1. rhombohedral YHfN₂ [#166]: DFT-LDA volume 12.3 Å³ per atom
2. monoclinic ReMo₂S₄SeTe [#8]: DFT-LDA density of states within about 0.4 eV of the Fermi level 0.558 states/eV per atom